First-principles data

When Ca4AlGa3O10 in C2 is calculated with r2SCAN meta-GGA, the density is 4.316 g/cm³, the mean distance to the nearest neighbour is 1.965 Å, the lattice constant a is 15.67 Å, the lattice constant b is 5.304 Å, the lattice constant c is 5.495 Å and the β of the conventional cell is 110.3 °.

We ran HSE06 hybrid DFT on the (100) surface of Ga2Sn2Bi in P4/mbm (12.8 Å film) (remark: doubtful) and found that its density of states within about 0.2 eV of the Fermi level is 0.334 states/eV per atom.

We ran r2SCAN+D3(BJ) on a nickel-on-copper substitution (NiCu) in CuAu-ordered CuAlSe2 (1 in every 8 substituted) and found that its net spin moment of the cell is 1 μB and its largest spin moment on one atom is 0.656 μB.

We ran HSE06 hybrid DFT on the (10-10) BaPt3 surface in R-3m (film 6.6 angstroms in thickness) (remark: doubtful: it includes the strain energy of another functional's geometry) and found that its surface energy is 1.40 J/m2.

When YRhPdIn in F-43m is calculated with PET-OMat-S (machine-learned potential), the elastic constant C11 is 110.7 GPa, the elastic constant C12 is 111.5 GPa and the elastic constant C44 is 41.54 GPa.

We ran SevenNet-0 (machine-learned potential) on SrLa2Mg3Pd6Hg3 in F222 and found that its shear modulus (Hill average) is 17.86 GPa, its Young's modulus (Hill average) is 49.47 GPa, its highest zone-centre vibration of the computed cell is 227.2 cm⁻¹, its energy of mixing from SrMgPd2Hg and LaMgPd2Hg in the I-4m2 structure is -0.990 meV/atom, its Poisson's ratio (Hill average) is 0.385 and its longitudinal speed of sound in a polycrystal is 3.377 km/s.

We ran PBEsol+D3(BJ) on the (010) Ge3Se4 surface in C2/m (film 9.3 angstroms in thickness) (remark: doubtful: it includes the strain energy of another functional's geometry) and found that its surface energy is 0.68 J/m2.

We ran HSE06 hybrid DFT on the (001) TaAsTe surface in Immm (film 19.3 angstroms in thickness) and found that its density of states within about 0.2 eV of the Fermi level is 0.412 states/eV per atom.

We ran HSE06 hybrid DFT on a neutral vacant copper site (VCu) in YCuSi in P4/nmm (relative to the pure elements, supercell of 24 atoms) (remark: doubtful: it includes the strain energy of another functional's geometry) and found that its formation energy is 1.14 eV.

When the (11-20) RbKAg2Te2 surface in P-3m1 (film 9.5 angstroms in thickness) is calculated with HSE12s (remark: doubtful: it includes the strain energy of another functional's geometry), the surface energy is 0.32 J/m2.

We ran vdW-DF3-opt1 on the (100) SrCuZn2Ga surface in Imm2 (film 8.5 angstroms in thickness) and found that its work function is 3.63 eV.

We ran DFT (PBEsol) on an aluminum-on-iridium substitution (AlIr) (13-fold site) in Ir3Si in I4/mcm (1 in every 24 substituted) and found that its density of states within about 0.4 eV of the Fermi level is 0.543 states/eV per atom.

We ran r2SCAN+rVV10 on Hg substituting for Ag in Ag2MnF5 in C2/c (1 in 8) and found that its net spin moment of the cell is 1 μB and its largest spin moment on one atom is 3.419 μB.

We ran DFT (PBEsol) on neutral interstitial vanadium in RbCaVCl6 in P312 (27-atom supercell) and found that its theoretical widest gap near the Fermi level is 1.351 eV and its theoretical gap between filled and empty levels is 0.000 eV.

When a gold-on-platinum substitution (AuPt) in SrMgHfPt2 in I-4m2 (1 in every 10 substituted) is calculated with DFT (PBEsol), the substitution energy is 0.88 eV.

When the (11-20) Co3PdNi surface in R3m (film 6.4 angstroms in thickness) is calculated with DFT (PBEsol), the surface energy is 2.35 J/m2.